* NiAl bicrystal (CsCl structure type) with Ni atoms replaced by Ta at its Σ9 (221)[1-10] symmetric tilt boundary, with 1.35 solute atoms per square nanometre: DFT-PBEsol (remark: not checked against measurements; a lower structure may exist) E<sub>seg</sub> at the most stable site vs. the same site type in bulk NiAl (negative if bound) -1.29 eV